Calculations on La2 Pd1 Sn1 (P4/mmm) with DFT (PBEsol) (remark: doubtful: the cell and its end members may not have kept one structure) yield a mixing enthalpy with respect to Pm3̄m Pd₃Sn and Pm3̄m La₃Sn of -134.7 meV per atom.